Calculated properties

When Al diffusion along the coincidence interface of Cu(111) with Ta-terminated trigonal Ta2N(0001) (matched at 13:9 surface cells, rotated by 13.9°, Ta2N strained by -1.2% and -1.2%) is calculated with DFT-r2SCAN (remark: this method missed its lab check; an idealized interface), the energy of substitutional Al relative to the lowest-energy Al configuration there is 0.00 eV and the energy of the Al_Cu–v_Cu pair above the most favourable Al configuration there is 0.24 eV.